Calculated properties

Sc$_7$As$_3$S$_6$ in P-31m; r2SCAN+rVV10; enthalpy of formation -1.97 eV/atom
Cr$_2$Mo$_2$Te$_5$ in P6$_3$/mmc; r2SCAN+rVV10; enthalpy of formation -0.20 eV/atom
MgSn$_3$As$_2$Br$_2$ in R3m; r2SCAN+rVV10; density ρ 5.09 g cm⁻³; signed distance to the hull of all other phases (positive above) 187 meV/atom; atomisation energy per atom 3.17 eV/atom; total density of states (TDOS) at E$_F$ 0.01 per eV per atom
Cd2NiO3 in P-3m1; r2SCAN+U; E(lowest collinear) − E(spin spiral) 0.6 meV per magnetic atom; turn angle per unit length of the magnetic spiral 287 ° per nm; spin-spiral period 13 Å; angular deviation δθ from collinearity for the nearest twisted spin pair in the magnetic spiral 88 deg
VTeF in Cmmm; r2SCAN+rVV10; density ρ 5.91 g cm⁻³; signed distance to the hull of all other phases (positive above) 153 meV/atom; atomisation energy per atom 4.42 eV/atom; total density of states (TDOS) at E$_F$ 0.30 per eV per atom
MgNiMnO$_4$ in Cmmm, (101)-oriented surface; r2SCAN+U; specific surface energy 1.12 J/m²
CuZnSiPSe$_2$ in I-42d; HSE06; calculated electronic band gap 1.92 eV
WFe$_3$P$_2$ in Pmn2$_1$, (001)-oriented surface; r²SCAN; specific surface energy 2.09 J/m²